| Crystal | Case | Method | Remark | Core-level Ru 3d5/2 binding energy (from the Fermi level, calibrated to one measured line) [eV] | Core-level Ru 3d5/2 binding-energy shift (relative to the substrate's own line) [eV] | Initial-state part of the Ru 3d5/2 shift (relative to the substrate's own line) [eV] | Final-state (screening) part of the Ru 3d5/2 shift (relative to the substrate's own line) [eV] |
|---|---|---|---|---|---|---|---|
| clean Ru(0001) | surface Ru atom (bonded to 9 Ru, and to Cl of the adsorbate; level with the adsorbate-free surface's top heavy atom; one of 7 alike) beside the adsorbed product of the step WCl4* → WCl3* + Cl* (earlier: WCl5 dissociates at its bond to Cl), 0.99 nm⁻² coverage | r2SCAN ΔSCF on r2SCAN+rVV10 geometries | its lab check passed, but had no case like this; the product may have lower forms | 279.70 | -0.29 | -0.25 | -0.04 |